DFT results

- chlorine-terminated Si(111) surface, reaction GeH4(g) + Cl* → GeH3* + HCl(g) (exchange with a surface group; the two bonds swap partners) at a surface Si atom, 1.15 nm² cell: HSE06-D3(BJ)//r2SCAN+rVV10 with a CCSD(T) cluster correction (remark: not checked against measurements) adsorption energy before reaction (negative if bound) -0.16 eV, reaction energy (from the separated reactants to the separated products) 0.45 eV, reaction energy (from the separated reactants to the adsorbed products, before desorption) 0.28 eV, desorption energy of the gaseous product 0.17 eV